Compound  Case  Method  Remark  Result
amorphous SiO2 with a surface F coverage of 4.1 nm⁻²  etch step (*O)SiF3 + HCl(g) → *OH + SiClF3(g) (HCl breaking the last Si-O back bond; once the site has reacted with 2 HF), at the Si atom initially coordinated to three F at 1.56, 1.57 and 1.57 Å and one O at 1.60 Å, breaking the 1.60 Å bond, 1.45 nm² supercell  rev-vdW-DF2//r2SCAN+rVV10  r2SCAN+rVV10 missed its lab check on barriers; one patch of a glass that a learned potential made; one site of one small amorphous model; the surface is metastable, as it has a lower form  E(TS) − E(adsorbed reactants) 1.34 eV; energy of the transition state with respect to the infinitely separated reactants 1.13 eV; backward activation energy Ea,b (adsorbed products as reference) 1.00 eV; overall activation energy (maximum energy rise from any state to any later state, desorption included) 1.34 eV
(2×1)-reconstructed Si0.5Ge0.5(100) surface with each dimer atom capped by a single hydrogen atom  reaction Si-H* + Ti(NMe2)4 → Si-Ti(NMe2)3* + HNMe2 (ligand exchange on a hydrogen-ended surface), cell cross-section 1.22 nm² parallel to the surface  HSE06-D3(BJ)//r2SCAN+rVV10  not checked against measurements; a lower path may exist; one random arrangement of the alloy; the saddle covers only part of the step  surface reaction barrier from the adsorbed reactant, E_act 0.55 eV; ETS − E(separated reactants) -0.24 eV; energy barrier of the reverse surface reaction, from adsorbed products 0.27 eV; overall activation energy, largest rise from any state to a later one, with desorption included 0.55 eV
β-Si3N4(0001) surface with 6.0 NH2/nm² and 6.0 NH/nm²  reaction N-H* + SnCl4 → N-SnCl3* + HCl (first ligand exchange), calculated in a cell of 1.50 square nanometers  r2SCAN+rVV10  this method missed its lab check on barriers  E(TS) − E(adsorbed reactants) 1.29 eV; barrier height measured from the separated reactants 0.11 eV; reverse energy barrier from the product state before desorption 0.04 eV; overall activation energy (maximum energy increase from any state to any later state, including desorption) 1.36 eV
F-covered Si(110) with one adatom bound to each topmost Si  etch step Cl2(g) → Cl (on a further Si and its neighbour Si) + Cl (on the site's own Si), with the surface's Si-Si parted (the first reaction of Cl2 near the Si-Si chain bond of (*Si)(*SiF)2SiF), computational cell spanning 1.25 nm² in the surface plane  RPBE//r2SCAN+rVV10  r2SCAN+rVV10 missed its lab check on barriers; a higher saddle may lie on the way; another bond may react more easily  E(TS) − E(adsorbed reactants) 1.04 eV; energy of the transition state with respect to the infinitely separated reactants 1.27 eV; reverse barrier 1.13 eV; effective barrier (largest energy rise from an earlier to a later state along the pathway) 1.27 eV